{"formula": "4H-SiC:In (P63mc, [In] = 1.0×10²¹ cm⁻³, 2.08% of C sites)", "case": "periodic neutral impurity centers of 3m symmetry, hexagonal site with a first shell of 4 Si, pristine r2SCAN lattice vectors, non-SOC calculation", "xc": "r²SCAN", "remark": "not checked against measurements; another form is close in energy, and other methods may prefer it", "In contribution to the conduction band minimum [%]": 3.8, "spin splitting at the bottom of the conduction band (E_minority − E_majority) [eV]": 0.015}